Simulation summary

According to r²SCAN ΔSCF on r²SCAN+rVV10 geometries, a surface Ir atom (bonded to O and 9 Ir, and to Cl of the adsorbate; 1.2 Å below the adsorbate-free surface's top heavy atom; one of 3 alike) beside reacted ClF3 (split into Cl (on Ir) and 3 × F (on Ir)) on Ir(111)-(2×2) with 0.25 ML of O in fcc sites (areal coverage of 0.98 per square nanometer) (remark: its lab check passed, but had no case like this; other products may be lower) has a binding energy of the Ir 4f7/2 photoemission line (zero at the Fermi level, calibrated using one measured line) of 60.81 eV, an Ir 4f7/2 BE shift from the substrate signal of 0.00 eV, an initial-state contribution to the substrate-referenced iridium 4f7/2 binding-energy shift of -0.03 eV and a final-state component of the Ir 4f7/2 CLS (referenced to the substrate line) of 0.03 eV.